tetragonal MnIr$_{3}$ (I4/mmm, No. 139), spins up-up-down; DFT-HSE06; computed band gap 0.00 eV